First-principles data

Crystal  Symmetry  Functional  Birefringence (λ = 589 nm)  Index of refraction n for 589 nm light  Calculated optical absorption edge minus bandgap [eV]
Sr3Al2N4  Pnna  an independent-particle absorption spectrum (r2SCAN, shifted to HSE06's gap)  0.018  2.28  0.56